Computed values

AlN, Ca substituting for Al, charge +1, spin 1, about Cs symmetry, nucleus: Al with 4 N at 1.85 to 1.94 Å, 1.94 Å from the atom with the most spin, mean of 2 alike; PBEsol on HSE06 geometries (remark: the isotropic part lacks core polarization); isotropic ²⁷Al HFCC -7.88 MHz; ²⁷Al dipolar hyperfine coupling b (A$_∥$ = a$_{iso}$ + 2b) 0.32 MHz
theta-Al$_2$O$_3$, N-N pair (N$_{\mathrm{O}}$–N$_{\mathrm{O}}$), charge -1, spin 1/2, on the O site with 3 Al at a mean 1.79 Å and the O site with 3 Al at a mean 1.79 Å, about C2h symmetry, nucleus: Al with 3 O at 1.77 to 1.80 Å and 1 N at 1.78 Å, 1.78 Å from the atom with the most spin, mean of 4 alike; r²SCAN on HSE06 geometries (remark: this charge is never the stable one; the isotropic part lacks core polarization); isotropic ²⁷Al HFCC -22.7 MHz; ²⁷Al dipolar hyperfine coupling b (A$_∥$ = a$_{iso}$ + 2b) -0.89 MHz